Computed values

compound, symmetry, system, functional, remark, result
polar o-phase (Pca21) ZrO2 containing uncompensated O vacancies at a site concentration of 3.12%, -, "single-domain (001)-oriented film, 0% biaxial strain, Zr32O62 supercell, axis 1 along the long axis, axis 3 along the polarization referenced to fluorite", DFT (PBEsol), not checked against measurements, C11 361 GPa; C22 357 GPa; C33 324 GPa; C23 117 GPa; C13 111 GPa; C12 148 GPa
YSi, Cmcm, Y-Si divacancy, RPBE + transition-state theory with r2SCAN vibrations, the same calculation in r2SCAN missed its lab check on diffusion in compounds; a lower path may exist, base-10 logarithm of the c-axis defect diffusivity in cm²/s at 300 °C -13.8
aqueous oxidation of the Si-Si bond of SiH(OH)-SiH2 in the ring SiH(OH)(SiH2)4 (a cluster model of amorphous silicon) by peracetic acid, -, "with 3 extra water molecules treated explicitly, 1 mol L⁻¹ etchant, oxidation via a multistep mechanism", ωB97M-V/C-PCM//B3LYP-D4, this method missed its lab check, ΔG‡ at 25 °C (maximum rise in G from the reactants or any prior minimum) 83.0 kJ/mol; log10 of the Eyring rate constant per bond (s⁻¹) at 25 °C and 1 M etchant -1.8
gaseous AlCl2(OSiMe3), -, name: dichloro(trimethylsiloxo)aluminium, ωB97M-V//ωB97X-D3(BJ), not checked against measurements, vertical ionization potential 10.42 eV; adiabatic ionization energy 9.35 eV; adiabatic electron affinity (AEA) 0.92 eV; vertical detachment energy (VDE) of the anion 2.34 eV
a-InGaZnO4 (cooled at 3 K/ps) with interstitial O, -, "at a site where it rests at charge 0 as a peroxide ion, with O bonded to Ga at 1.98 Å, In at 2.13 Å, and O bonded to Zn at 2.01 Å, In at 2.23 Å, Fermi level at the conduction band minimum, against ½O2", HISS, "a learned potential made the glass; not checked against measurements, and a related check on crystals missed; a single hole may be bound too weakly; one site in one model", formation energy of the defect in the -1 charge state 0.00 eV
AlF adsorbed on the Al/Co-terminated CoAl(110) surface, -, -, RPBE//rev-vdW-DF2, the same calculation in rev-vdW-DF2 missed its lab check on binding energies, harmonic Gibbs free energy of adsorption at 10 Pa and 200 °C -1.37 eV; harmonic Gibbs free energy of adsorption at 10 Pa and 300 °C -1.14 eV; harmonic Gibbs free energy of adsorption at 10 Pa and 400 °C -0.91 eV
bare TiO2-terminated tetragonal SrTiO3(001), -, "etch step CH3Cl(g) → CH3 (on 1 O) + Cl (on 1 Ti) (CH3Cl breaking its C-Cl bond), lateral cell area of 1.21 nm²", r2SCAN+rVV10, -, "ZPE correction to E_a (from the adsorbed state) -0.01 eV; zero-point correction to the apparent activation barrier, measured from the separated reactants 0.03 eV; zero-point energy correction to the pre-reaction adsorption energy 0.04 eV; ZPE correction to the reaction energy (separated reactants → product) 0.05 eV"
Os, P63/mmc, r2SCAN structure, r2SCAN + Boltzmann transport with a constant relaxation time, this method missed its lab check on Hall coefficients for a constant mean free path; the mean Hall coefficient's sign depends on the scattering that is assumed, "normal Hall coefficient at 295 K (low field along a, negative for n-type conduction) 0.345 ×10⁻¹⁰ m³/C; low-field ordinary Hall coefficient R_H at 295 K for B ∥ c -0.096 ×10⁻¹⁰ m³/C; ordinary ⟨R_H⟩ (295 K, B → 0, orientation average) 0.198 ×10⁻¹⁰ m³/C"
Rh, "Fm-3m, No. 225", "H–vacancy complex, hydrogen uptake from gaseous H2 at a site bordered by 3 Rh, counting the cost of creating the vacancy", PBEsol on rescaled r2SCAN geometries, not checked against measurements, solution energy without ZPE correction 1.72 eV; energy of dissolution (r2SCAN ZPVE included) 1.75 eV
"K–Sb pair (neutral atoms, isolated)", -, "lowest electronic state found, classical scattering, repulsive part of the potential, vs. center-of-mass energy", scalar-relativistic ωB97M-V, not checked against measurements, transport cross-section σ_tr at E = 100 eV 4.80 Å²; transport cross-section σ_tr at E = 300 eV 2.82 Å²; transport cross-section σ_tr at E = 1000 eV 1.43 Å²; transport cross-section σ_tr at E = 3000 eV 0.700 Å²
L12 TiPd3, -, geometry optimized at the r²SCAN level, LAK + Boltzmann transport with a constant mean free path, the same calculation in r2SCAN missed its lab check; the mean Hall coefficient's sign depends on the scattering that is assumed, "normal Hall coefficient at 295 K (low field, negative for n-type conduction) -8.85 ×10⁻¹⁰ m³/C"
Ir, "Fm-3m, No. 225", "self-supporting film (orientation (111), thickness 1.78 nm), 8 atomic layers thick, top surface covered by an ordered hydrogen overlayer at 7.8 atoms nm⁻², T = 300 K, current ∥ [10-1]", PBEsol on rescaled r2SCAN geometries, not checked against measurements, ballistic Landauer conductance per unit width at μ − E_F = -0.2 eV 34.1 G₀/nm; ballistic Landauer conductance per unit width at μ − E_F = -0.1 eV 33.3 G₀/nm; ballistic Landauer conductance per unit width at μ − E_F = +0.1 eV 31.7 G₀/nm; ballistic Landauer conductance per unit width at μ − E_F = +0.2 eV 33.7 G₀/nm
"hydroxylated α-Al2O3(0001), with 15.3 bridging OH per nm²", -, "surface O atom (bonded to H and 2 Al, and to B of the adsorbate; donating 2 H bonds to O; 0.1 Å above the adsorbate-free surface's top heavy atom) beside intact adsorbed BH3, coverage 0.73 per nm²", PBEsol ΔSCF on r2SCAN+rVV10 geometries, "its lab check passed, but had no case like this", oxygen 1s ionisation energy referred to the adsorbate-free surface's vacuum level after calibration against a single measured line 536.91 eV; ΔBE(O 1s) vs. the substrate peak 2.57 eV
"aqueous conversion of [Ru(C6H6NO6)(H2O)2] (octahedral, doublet, ligand bound by 1 amine N and 3 carboxyl O) to [Ru(C6H6NO6)(H2O)3] (octahedral, doublet, ligand bound by 1 amine N and 2 carboxyl O)", -, "balanced by liquid water; ligand, in any protonation state: nitrilotriacetate", r2SCAN-D4/SMD//B3LYP-D4 with no outer waters, not checked against measurements, standard Gibbs free energy change at 25 °C 29.7 kJ/mol
ligand redistribution RuF5(g) + SiH2Cl2(g) → RuClF4(g) + SiH2ClF(g), -, -, CCSD(T)//ωB97X-D3(BJ), not checked against measurements, enthalpy change from reactants to products at 298 K -118.3 kJ/mol
h-BN, "P6_3/mmc, No. 194", "B vacancy, at the measured lattice, charge -3, atom: N with 3 B at 1.42 to 1.66 Å, 1.9 Å from the defect", r2SCAN ΔSCF, such values missed their lab check, "N 1s core-electron binding energy shift (ΔCEBE) relative to the pristine lattice -4.03 eV; initial-state component of the nitrogen 1s XPS chemical shift, referenced to the defect-free host -3.84 eV; final-state term of the N 1s CLS (referenced to the defect-free bulk) -0.19 eV"
single-layer CuInP2S6 with the CuInP2S6 structure, -, "initially polar structure relaxed under +1% biaxial strain, P pointing up", r2SCAN meta-GGA, the same calculation in r2SCAN+rVV10 missed its lab check, height of the mobile cation above the layer's middle 1.384 Å
amorphous form of Ga2O3, -, "O atom (bonded to 3 Ga; 2.75 Å from the defect) at an O vacancy (charge 0; the missing O was bonded to 3 Ga; nearest metals Ga at 1.5 Å, Ga at 1.7 Å, Ga at 2.2 Å, Ga at 3.3 Å and Ga at 3.5 Å)", HSE06 on r2SCAN geometries, such values missed their lab check; a learned potential made the glass, nuclear quadrupole coupling constant C_Q of ¹⁷O 6.66 MHz
SiHBr adsorbed on Si-terminated TiSi(210) (axes b < c < a), -, -, optB88-vdW//rev-vdW-DF2, the same calculation in rev-vdW-DF2 missed its lab check, formation energy w.r.t. SiH4(g) + HBr(g) + H2(g) -1.69 eV
AlEt3 adsorbed on bare Cu(111), -, "coverage 1.14 × 10¹⁴ cm⁻², molecular state", vdW-DF2, "the same calculation in r2SCAN+rVV10 missed its lab check; counts from the monomer, though the vapour can be largely dimers", E_ads (negative for stable adsorption) -0.68 eV
gaseous FCO, -, name: fluoroformyl radical, binary-encounter-Bethe (BEB) theory on Hartree-Fock orbitals with an ωB97M-V threshold, -, maximum total electron-impact ionization cross section 3.63 Å²
Ta2C, P-3m1, H migration by the interstitial mechanism, PBEsol on rescaled r2SCAN geometries, not checked against measurements, migration energy E_m within the (001) plane excluding ZPE 0.43 eV; energy barrier to diffusion parallel to the (001) plane with zero-point vibrational energy from r2SCAN 0.48 eV
"thermal ALD of Mo on Mo(110) from MoHCp(CO)3, then O3, then H2", -, "doses: 10 Pa for 2 s then 100 Pa for 10 s then 100 Pa for 10 s, with 5 s purges", a mean-field microkinetic model on optB88-vdW//rev-vdW-DF2 (worse than guessing on published processes), "this model missed its lab check; the model has no sink for the precursor's carbon, so any that stays limits growth; saturation is unsure, as dense layers rebuild the surface; self-limited growth, with solid MoO2 favoured", net Mo growth per cycle at 300 °C 5.5 atoms/nm²
gaseous TiCl2(OtBu)⁻, -, "triplet, anion of: (tert-butoxo)dichlorotitanium", r2SCAN-D4//ωB97X-D3(BJ), "the singlet is spin-contaminated, so the true gap may differ much", ΔE_elec(singlet − triplet) 0.17 eV